{"compound": "TS of the protolysis RuOF₃I(g) + HI(g) → RuOF₂I₂(g) + HF(g)", "system": "on the singlet surface", "method": "ωB97X-D3(BJ)", "H-F distance (forming bond) [Å]": 1.46, "H-F Mayer bond order (forming bond)": 0.16}